Relaxed structures from a DFT study of F on O's site next to interstitial H in GeO2 (P3121)

They can include metastable forms, forms that only their symmetry keeps from distorting, and reference structures, such as a clean host or a free molecule. Many lattices were held, and may come from another functional. Learned potentials proposed many of the starting structures, and made any amorphous part.

A supercell with the defect (1 F, 42 Ge, 1 H and 83 O atoms, charge +1, net moment 1 μB), relaxed in HSE06:
127
Lattice="-2.4936 4.3191 -11.3491 12.4682 -4.3191 0 -9.9746 -8.6383 0" pbc="T T T"
Ge -3.659 -6.256 -11.345
Ge -6.122 -1.938 -11.329
Ge -3.73 2.415 -11.332
Ge 1.358 2.371 -11.155
O -4.305 -4.718 -10.866
O -9.236 -4.711 -10.773
O 0.732 -4.717 -10.846
O -6.737 -0.394 -10.83
O 3.21 -0.409 -10.825
O 8.148 -0.362 -10.828
O -1.635 -0.347 -10.834
O 1.191 -7.314 -9.973
O -6.273 -3.001 -9.954
O -1.251 -2.986 -9.976
O 3.718 -2.997 -9.975
O -3.748 1.313 -9.991
O -3.803 -7.281 -9.942
O 1.33 1.341 -9.774
Ge -5.244 -4.308 -9.454
Ge -0.243 -4.31 -9.46
Ge 4.742 -4.303 -9.457
Ge -2.7 0.03 -9.475
Ge -10.254 -4.273 -9.413
Ge 2.323 -0.036 -9.373
Ge 7.193 0.053 -9.429
O -3.697 -1.309 -9.007
O -6.253 -5.628 -8.931
O -1.279 -5.599 -8.933
O 3.72 -5.603 -8.927
O 1.24 -1.298 -8.888
O 6.21 -1.293 -8.944
O -1.245 3.002 -8.937
O -1.758 -8.2 -8.077
O -4.209 -3.904 -8.115
O 0.765 -3.923 -8.091
O 5.756 -3.901 -8.096
O -1.729 0.424 -8.089
O -9.257 -3.877 -8.048
O 3.36 0.369 -8.04
Ge -6.073 -6.686 -7.55
Ge -1.121 -6.667 -7.563
Ge 3.869 -6.666 -7.555
Ge -3.57 -2.367 -7.624
Ge 6.399 -2.372 -7.591
Ge 1.37 -2.396 -7.54
Ge -1.103 1.953 -7.547
O -4.425 -6.889 -7.051
O 0.527 -6.926 -7.072
O -6.955 -2.624 -7.069
O -1.93 -2.586 -7.101
O 3.03 -2.606 -7.058
O 8.041 -2.592 -7.077
O 0.53 1.694 -7.023
O 0.539 -10.348 -6.179
O -6.944 -6.058 -6.178
O -1.944 -6.023 -6.166
O 3.019 -6.014 -6.177
O -4.428 -1.724 -6.249
O 5.561 -1.721 -6.204
O 0.539 -1.786 -6.135
Ge -8.586 -6.289 -5.657
Ge -3.589 -6.266 -5.656
Ge 1.372 -6.288 -5.688
Ge -6.056 -1.99 -5.722
Ge -1.13 -1.979 -5.677
Ge 3.914 -1.919 -5.732
Ge 8.867 -1.95 -5.68
O -1.727 -9.053 -5.156
O 0.722 -4.762 -5.158
O 5.803 -4.755 -5.212
O 3.313 -0.405 -5.152
O 3.266 -9.072 -5.139
O -4.222 -4.735 -5.141
O -1.719 -0.434 -5.148
O 3.786 -3.047 -4.365
O -8.731 -7.372 -4.293
O -3.756 -7.353 -4.303
O 1.232 -7.352 -4.316
O -1.348 -3.081 -4.344
O -6.226 -3.013 -4.322
O 8.711 -3.028 -4.32
Ge -2.732 -8.657 -3.791
Ge 2.245 -8.66 -3.79
Ge -0.348 -4.399 -3.825
Ge 4.815 -4.389 -3.849
Ge -5.226 -4.329 -3.778
Ge 9.734 -4.331 -3.795
Ge 2.306 0 -3.781
O 1.214 -9.954 -3.268
O -1.354 -5.689 -3.266
O -6.26 -5.621 -3.255
O 3.721 -5.619 -3.291
O 8.691 -5.627 -3.289
O 6.216 -1.337 -3.302
O 1.384 -1.379 -3.234
Ge 2.064 -2.902 -2.674
O 0.674 -3.954 -2.466
O -1.766 -8.273 -2.389
O -6.686 -8.235 -2.405
O 3.229 -8.231 -2.413
O -4.251 -3.906 -2.397
O 5.702 -3.933 -2.424
O 10.695 -3.914 -2.402
Ge 1.339 -11.013 -1.889
Ge -6.107 -6.683 -1.879
Ge -1.168 -6.726 -1.873
Ge 3.859 -6.699 -1.914
Ge -3.645 -2.357 -1.907
Ge 6.322 -2.389 -1.925
O 2.98 -11.239 -1.369
O -4.467 -6.908 -1.36
O 0.486 -6.909 -1.37
O 5.494 -6.911 -1.383
O -2.002 -2.579 -1.376
O 7.921 -2.633 -1.326
O 2.626 -2.858 -0.813
O 5.31 -1.719 -0.67
O 2.987 -5.995 -0.575
O 0.468 -10.348 -0.531
O -6.98 -6.048 -0.511
O -1.982 -6.042 -0.496
O 7.978 -6.012 -0.533
F 0.385 -1.597 -0.452
H 2.014 -3.41 -0.261
Ge 3.84 -10.58 -0.008
Ge 1.365 -6.269 -0.015
Ge 6.344 -6.261 -0.005
